compound & symmetry & system & functional & remark & formation energy [eV/atom] & experiment \\
\hline
LiCu2VS4 & P-42m, No. 111 & - & PET-OMAD-S (machine-learned potential) & - & -0.80 & - \\
Mg2Zn3CdSSe5 & P3m1, No. 156 & - & PET-OMAD-S (machine-learned potential) & - & -0.83 & - \\
M'-LuTaO4 & P2/c & - & MACE-MPA-0 (machine-learned potential) & doubtful: it relaxed to a cell whose proportions differ from the given one's by over 8% & -3.47 & - \\
ordered RuGe0.5Si0.5 & P21, No. 4 & - & PET-OMat-S (machine-learned potential) & - & -0.42 & - \\
GaAl4P5 & Imm2 & - & DFT (LDA) & doubtful: it includes the strain energy of another functional's geometry & -0.59 & - \\
InBP2 & R3m & - & WC & - & 0.13 & - \\
Sn4AsP3 & Pm-3m & - & SevenNet-0 (machine-learned potential) & - & -0.04 & - \\
Ga2AlSb3 & Cm, No. 8 & - & PET-OMAD-S (machine-learned potential) & - & -0.12 & - \\
KBiF6 & Ia-3, No. 206 & - & DFT (LDA) & - & -2.22 & - \\
ScGaN2 & R-3m & - & DFT (PBE) & doubtful: it includes the strain energy of another functional's geometry & -0.91 & - \\
SbSBr & Pnma & - & PBE+D3 & doubtful: it includes the strain energy of another functional's geometry & -0.59 & - \\
WMoS2Se2 & Pm & sheet, 1 layer & DFT (LDA) & doubtful: it includes the strain energy of another functional's geometry & -0.83 & - \\
HfZrTiSiO8 & P2 & - & DFT (PBEsol) & - & -3.19 & - \\
HfSeTe & P3m1 & sheet, 1 layer & vdW-DF2 & doubtful: it includes the strain energy of another functional's geometry & -0.95 & - \\
LiSi2N3 & Cmc21, No. 36 & - & DFT (r2SCAN) & - & -1.37 & - \\
Re2MoO9 & Cmmm, No. 65 & - & DFT (PBE) & - & -1.67 & - \\
Hg3O2Cl2 & P21/c, No. 14 & - & DFT (PBE) & doubtful & -0.43 & - \\
FeB-type TiSi & Pnma, No. 62 & - & PET-OMAD-S (machine-learned potential) & - & -0.86 & formation enthalpy = -159 kJ/mol, or -0.824 eV/atom \\
LuInGaAlO6 & Cm & - & SevenNet-0 (machine-learned potential) & - & -2.45 & - \\
In4B2As3P3 & P1, No. 1 & - & PBE+D4 & doubtful: it includes the strain energy of another functional's geometry & -0.04 & - \\
CdSnP2 & R3m, No. 160 & - & PET-OMAD-S (machine-learned potential) & - & -0.02 & CdSnP2 (I-42d): formation enthalpy = -89.8 kJ/mol \\
NiNb2S5 & Cmcm, No. 63 & 2D sheet, 1 layer & PET-OMat-S (machine-learned potential) & doubtful: it includes the strain energy of another functional's geometry & -0.88 & - \\
Mg2Cd2HgSSe4 & Pm & - & DFT (r2SCAN) & doubtful: it includes the strain energy of another functional's geometry & -0.94 & - \\
Pb2PF & R-3m, No. 166 & - & DFT (r2SCAN) & - & -0.94 & - \\